When Pd8Ga2As (C2/m) is calculated with r2SCAN meta-GGA, the quadrupole coupling size (As) is 22.1 MHz and the highest NQR line (As) is 12.0 MHz.
When tetragonal Rb2HfI5Br (I4mm, tetragonal) is calculated with r2SCAN+rVV10, the quadrupole coupling size (Hf) is 625 MHz, the highest NQR line (Hf) is 134 MHz, the field gradient Vzz (Br) is 11.6 ×10²¹ V/m², the field gradient's asymmetry (Br) is 0.00, the quadrupole coupling size (Br) is 86.4 MHz and the highest NQR line (Br) is 43.2 MHz.